Simulation summary

Compound & Symmetry & Theory & E_form [eV atom⁻¹] \\
\hline
Hf5SiN3 & P3m1 & r²SCAN & -1.35 \\